First-principles data

According to r²SCAN+D3(BJ), monoclinic WReS3Se [Cm, #8] has a DOS within ~0.2 eV of E_F of 0.449 states/eV per atom.
According to DFT (PBEsol), PdNiCuIn2 [P3m1] has a DOS within ~0.4 eV of E_F of 0.484 states/eV per atom.